* thermal ALD of CuAl on Al/Cu-terminated η2-CuAl(001) (axes b < c < a) from Cu(hfac)(vtms), then Al(N(CH3)2)3, then H2, doses: 10 Pa for 2 s then 100 Pa for 10 s then 100 Pa for 10 s, with 5 s purges, hfac: hexafluoroacetylacetonate, vtms: vinyltrimethylsilane, SiC5H12: a mean-field microkinetic model on optB88-vdW//rev-vdW-DF2 (worse than guessing on published processes) (remark: this model missed its lab check; the precursor already loosens a ligand as it lands; the model has no sink for the precursor's carbon, so any that stays limits growth; saturation is unsure, as dense layers rebuild the surface; no growth of CuAl, with solid Al2O3 favoured; that may be false, as this functional puts deposition too far uphill; the co-reactant alone keeps depositing its own metal) net areal density of Al atoms added per cycle at 100 °C 0.00 atoms/nm², net areal density of Cu atoms added per cycle at 100 °C 0.00 atoms/nm², net areal density of Al atoms added per cycle at 200 °C 0.00 atoms/nm², net areal density of Cu atoms added per cycle at 200 °C 0.00 atoms/nm²
* thermal ALD of CuAl2 on Al-terminated θ-CuAl2(001) from Cu(hfac)(cod), then Al(CH3)2Cl, then H2, doses: 10 Pa for 2 s then 100 Pa for 10 s then 100 Pa for 10 s, with 5 s purges, cod: 1,5-cyclooctadiene, hfac: hexafluoroacetylacetonate: a mean-field microkinetic model on rev-vdW-DF2 (worse than guessing on published processes) (remark: this model missed its lab check; the precursor already loosens a ligand as it lands; the model has no sink for the precursor's carbon, so any that stays limits growth; saturation is unsure, as dense layers rebuild the surface; no growth of CuAl2, with solid Al2O3 favoured; that may be false, as this functional puts deposition too far uphill; not yet steady) net areal density of Al atoms added per cycle at 300 °C -0.015 atoms/nm², net areal density of Cu atoms added per cycle at 300 °C 0.00 atoms/nm²
* thermal ALD of NiAl on Al/Ni-terminated NiAl(110) from Ni(iPr-amd)2, then Al(C2H5)3, doses: 10 Pa for 2 s then 100 Pa for 10 s, with 5 s purges, iPr-amd: N,N'-diisopropylacetamidinate: a mean-field microkinetic model on RPBE//rev-vdW-DF2 (worse than guessing on published processes) (remark: this model missed its lab check; the precursor already loosens a ligand as it lands; the model has no sink for the precursor's carbon, so any that stays limits growth; no growth of NiAl; that may be false, as this functional puts deposition too far uphill) net areal density of Al atoms added per cycle at 100 °C 0.00 atoms/nm², net areal density of Ni atoms added per cycle at 100 °C 0.00 atoms/nm², net areal density of Al atoms added per cycle at 200 °C 0.00 atoms/nm², net areal density of Ni atoms added per cycle at 200 °C 0.00 atoms/nm²
* thermal ALD of RuAl on Al/Ru-terminated RuAl(110) from [RuCl2(CO)3]2, then Al(C2H5)3, doses: 10 Pa for 2 s then 100 Pa for 10 s, with 5 s purges: a mean-field microkinetic model on rev-vdW-DF2 (worse than guessing on published processes) (remark: this model missed its lab check; growth from the precursor alone may be false; the model has no sink for the precursor's carbon, so any that stays limits growth; self-limited growth, with solid C favoured; not yet steady) net areal density of Al atoms added per cycle at 100 °C 0.45 atoms/nm², net areal density of Ru atoms added per cycle at 100 °C 0.45 atoms/nm²